compound & case & method & remark & result \\
\hline
bare (100) face of TiN & reaction [C2H6N]* + Mo(CO)6 → [C2H6N]Mo(CO)5* + CO at a full inhibitor layer of bis(dimethylamino)dimethylsilane (bound by SiMe2(NMe2)2 → SiC4H12N* + C2H6N*; 1.1 per nm²), lateral cell area: 1.78 nm² & r2SCAN+rVV10 & an unconfirmed saddle & d$_{TS}$(Mo–N), reacting atoms 3.04 Å; d$_{TS}$(Mo–C), reacting atoms 3.05 Å \\
bare CoSi2(111), ending in a Si-Co-Si trilayer & reaction [C6H6N]* + MoCl5 → Cl* + [C6H6N]MoCl4 at a full inhibitor layer of aniline (bound by aniline → C6H6N* + H*; 3.6 per nm²), 1.10 nm² cell & r2SCAN+rVV10 & an unconfirmed saddle & d$_{TS}$(Mo–N), reacting atoms 2.70 Å; d$_{TS}$(Mo–Cl), reacting atoms 2.70 Å; d$_{TS}$(Cl–Si), reacting atoms 2.27 Å \\
wurtzite CoO(0001) with 5.7 bridging OH per nm² (a model of cobalt's native oxide) & reaction [C6H6N]* + MoO2Cl2 → Cl* + [C6H6N]MoO2Cl at a full inhibitor layer of aniline (bound by aniline + OH* → C6H6N* + H2O; 3.6 per nm²), less one molecule per cell,, 1.40 nm² cell & r2SCAN+rVV10 & an unconfirmed saddle & d$_{TS}$(Mo–N), reacting atoms 2.10 Å; d$_{TS}$(Cl–Co), reacting atoms 2.29 Å; d$_{TS}$(Mo–Cl), reacting atoms 3.12 Å; d$_{TS}$(N–Co), reacting atoms 3.36 Å \\
amorphous Si$_3$N$_4$ film surface with NH$_2$ and NH site densities of 4.3 and 4.3 nm⁻², respectively & reaction N-H* + MoCl5 → N-MoCl4* + HCl at a full inhibitor layer of phenol (bound by phenol → C6H5O* + H*; 1.7 per nm²), lateral cell area: 1.16 nm² & r2SCAN+rVV10 & one patch of a glass that a learned potential made; the slab has a lower form & d$_{TS}$(Mo–N), reacting atoms 2.00 Å; TS N···H distance, shorter reacting contact 1.74 Å; longer of the two N-H distances involved in the reaction at the transition state 3.23 Å; d$_{TS}$(Mo–Cl), reacting atoms 3.83 Å; d$_{TS}$(H–Cl), reacting atoms 1.36 Å \\
bare W(110) & reaction Mo(NtBu)2(NMe2)2 → Mo(NtBu)2(NMe2)* + NMe2* (Mo(NtBu)2(NMe2)2 = bis(tert-butylimido)bis(dimethylamido)molybdenum) at a full inhibitor layer of aniline (bound by aniline → C6H6N* + ½ H2; 2.7 per nm²), 1.48 nm² cell & r2SCAN+rVV10 & - & d$_{TS}$(Mo–N), reacting atoms 2.87 Å; d$_{TS}$(N–W), reacting atoms 3.74 Å \\